First-principles data

Within DFT-r2SCAN, La6C2InSb (Fm-3m) is found to have a density of states within about 0.2 eV of the Fermi level of 0.474 states/eV per atom, a shear modulus (Hill average) of 42.82 GPa, a Young's modulus (Hill average) of 105.0 GPa, an elastic constant C11 of 134.8 GPa, an elastic constant C12 of 28.67 GPa and an elastic constant C44 of 37.09 GPa. NiAg2In3 (P3m1) was studied in BLYP, where its density of states within about 0.2 eV of the Fermi level equals 0.383 states/eV per atom. SnCdTeSe (P4/mmm) (at 1 GPa) was studied in OFR2, where its density of states within about 0.2 eV of the Fermi level equals 0.168 states/eV per atom and its mean Fermi velocity equals 7.738 10⁵ m/s. Within DFT-r2SCAN, PtAuIn3 (P2/m) is found to have a density of states within about 0.2 eV of the Fermi level of 0.289 states/eV per atom. V5MoC4 (P4/m) was studied in DFT (LDA), where its density of states within about 0.2 eV of the Fermi level equals 0.506 states/eV per atom. ScSbS (P4/nmm) (at the lattice parameters of ScAsS) was studied in DFT (LDA) (remark: doubtful: the k-mesh, or the interpolation on it, may be too coarse), where its density of states within about 0.2 eV of the Fermi level equals 0.096 states/eV per atom. NbSn2Se3S3 (R3) was studied in r2SCAN-L, where its density of states within about 0.2 eV of the Fermi level equals 0.241 states/eV per atom. RhNiCu3Al5 (P4mm) (+2% biaxial strain in the (100) plane, other dimensions held) was studied in r2SCAN+SOC, where its density of states within about 0.2 eV of the Fermi level equals 0.304 states/eV per atom. InAl3N2As2 (Cm) (at 1.5 gigapascals) was studied in DFT-r2SCAN (remark: doubtful: the average over energy may be far from the value at the Fermi level itself, and can even change the other way), where its density of states within about 0.2 eV of the Fermi level equals 0.041 states/eV per atom. WNi2Ga (P4/mmm) was studied in DFT (LDA), where its density of states within about 0.2 eV of the Fermi level equals 0.806 states/eV per atom and its mean Fermi velocity equals 4.042 10⁵ m/s. Within DFT-r2SCAN, ordered Ta0.2Nb0.8Mo (P4/mmm) (remark: doubtful) is found to have a density of states within about 0.2 eV of the Fermi level of 0.651 states/eV per atom. Within SCAN+rVV10, Ba2CuO3 (Immm) (uniaxial ε_[010] = +2.4%, ε⊥ = 0) is found to have a density of states within about 0.2 eV of the Fermi level of 0.117 states/eV per atom. AgCu2PSe4 (P-42m) (at the lattice parameters of AgCu2VSe4) was studied in DFT-PBEsol, where its density of states within about 0.2 eV of the Fermi level equals 0.836 states/eV per atom. Within AM05, Ba2Cu3O5 (Immm) is found to have a density of states within about 0.2 eV of the Fermi level of 0.321 states/eV per atom. CoZn6Pd (P4/mmm) (at 15 gigapascals) was studied in DFT-r2SCAN, where its density of states within about 0.2 eV of the Fermi level equals 0.439 states/eV per atom. α-Sr2CrO4 was studied in DFT-PBEsol, where its density of states within about 0.2 eV of the Fermi level equals 0.387 states/eV per atom, its spin polarisation near the Fermi level equals 90.52 % and its largest spin moment on one atom equals 1.776 μB. RaCr2Bi2 (I4/mmm) (+1% biaxial strain in the (110) plane) was studied in EV93, where its density of states within about 0.2 eV of the Fermi level equals 0.585 states/eV per atom and its largest spin moment on one atom equals 3.573 μB. Rh5Cu2 (Immm) (uniaxial ε_[001] = +2.4%, ε⊥ = 0) was studied in r2SCAN+D3(BJ)-ATM (remark: doubtful: the average over energy may be far from the value at the Fermi level itself, and can even change the other way), where its density of states within about 0.2 eV of the Fermi level equals 1.284 states/eV per atom. Zr2Ti2CN3 (R3m) was studied in v2-sregTM, where its density of states within about 0.2 eV of the Fermi level equals 0.353 states/eV per atom. Within DFT (LDA), La2InO2 (I4/mmm) ((001) in-plane biaxial strain of +1.6%) (remark: doubtful: the average over energy may be far from the value at the Fermi level itself, and can even change the other way) is found to have a density of states within about 0.2 eV of the Fermi level of 0.945 states/eV per atom. Within DFT-r2SCAN, Ag7Al (I4/mmm) is found to have a density of states within about 0.2 eV of the Fermi level of 0.272 states/eV per atom. LuAgCuAl (F-43m) was studied in DFT-r2SCAN, where its density of states within about 0.2 eV of the Fermi level equals 0.336 states/eV per atom, its mean Fermi velocity equals 7.101 10⁵ m/s, its shear modulus (Hill average) equals 25.38 GPa, its Young's modulus (Hill average) equals 70.45 GPa, its elastic constant C11 equals 133.5 GPa and its elastic constant C12 equals 90.62 GPa. Mg4Pd3Cu (R-3m) was studied in DFT-r2SCAN, where its density of states within about 0.2 eV of the Fermi level equals 0.337 states/eV per atom, its shear modulus (Hill average) equals 30.95 GPa, its Young's modulus (Hill average) equals 83.84 GPa, its elastic constant C11 equals 159.3 GPa, its elastic constant C12 equals 71.66 GPa and its elastic constant C13 equals 57.15 GPa. Within r2SCAN-L, Nb2Ti2BiSb (I4mm) (on the lattice of Zr2Ti2BiSb) is found to have a density of states within about 0.2 eV of the Fermi level of 0.886 states/eV per atom.